Calculated properties

ωB97M-V//ωB97X-D3(BJ) predicts that the gas-phase dissociative ionization e⁻ + MoPhCl5 → MoPhCl4⁺ (rearranged) + Cl + 2 e⁻ (remark: not checked against measurements) has a reaction threshold energy from thermochemistry at 0 K of 8.52 eV.

CCSD(T)//ωB97X-D3(BJ) gives the gas-phase dissociative ionization e⁻ + AsH2Ph → AsH2⁺ + Ph + 2 e⁻ (remark: not checked against measurements) a reaction threshold energy from thermochemistry at 0 K of 12.46 eV.

PBE0-D3(BJ)//ωB97X-D3(BJ) predicts that the gas-phase electron-impact dissociative ionization e + SnCl3(NSi2H6) → SnCl2(NSi2H6)⁺ + Cl + 2e (remark: not checked against measurements) has a reaction threshold energy from thermochemistry at 0 K of 11.48 eV.

CCSD(T)//ωB97X-D3(BJ) gives the gas-phase dissociative electron attachment e⁻ + SiMe(OH) → SiMe + OH⁻ (remark: not checked against measurements) a reaction threshold energy from thermochemistry at 0 K of 3.47 eV.

PBE0-D3(BJ)//ωB97X-D3(BJ) predicts that the gas-phase dissociative ionization e⁻ + Ni(CO)3(py) → Ni(CO)3 + pyridine⁺ + 2 e⁻ (py: pyridine) (remark: not checked against measurements; the double hybrid and the other functionals disagree) has a reaction threshold energy from thermochemistry at 0 K of 9.67 eV.

CCSD(T)//ωB97X-D3(BJ) gives the gas-phase ion-pair formation e⁻ + RhMeF → RhF⁻ + CH3⁺ + e⁻ (remark: not checked against measurements; a ground state's spin is unsure) a reaction threshold energy from thermochemistry at 0 K of 10.72 eV.

ωB97M-V//ωB97X-D3(BJ) gives the gas-phase ion-pair formation e⁻ + Nb(NtBu)(OH) → Nb(NtBu)⁺ + OH⁻ + e⁻ (remark: not checked against measurements; a ground state's spin is unsure) a reaction threshold energy from thermochemistry at 0 K of 9.43 eV.

ωB97M-V//ωB97X-D3(BJ) gives the gas-phase ion-pair formation e⁻ + Hdmae → NMe2⁻ + CH2CH2OH⁺ (rearranged) + e⁻ (parent molecule: 2-dimethylaminoethanol) (remark: not checked against measurements) a reaction threshold energy from thermochemistry at 0 K of 9.21 eV.

ωB97M-V//ωB97X-D3(BJ) predicts that the gas-phase dissociative ionization e⁻ + TeHMe → TeH + CH3⁺ + 2 e⁻ (remark: not checked against measurements) has a reaction threshold energy from thermochemistry at 0 K of 11.92 eV.

ωB97M-V//ωB97X-D3(BJ) predicts that the gas-phase dissociative ionization e⁻ + Rh(allyl)(CO)2 → Rh(CO)2⁺ + allyl + 2 e⁻ (remark: not checked against measurements; a ground state's spin is unsure) has a reaction threshold energy from thermochemistry at 0 K of 10.91 eV.

ωB97M-V//ωB97X-D3(BJ) predicts that the gas-phase dissociative electron attachment e⁻ + TiCl2(OEt) → TiCl(OEt)⁻ + Cl (remark: not checked against measurements) has a reaction threshold energy from thermochemistry at 0 K of 3.74 eV.

B2GP-PLYP-D3(BJ)//ωB97X-D3(BJ) gives the gas-phase dissociative ionization e⁻ + Ta(NMe2)5 → Ta(NMe2)4⁺ + NMe2 + 2 e⁻ (remark: not checked against measurements) a reaction threshold energy from thermochemistry at 0 K of 7.19 eV.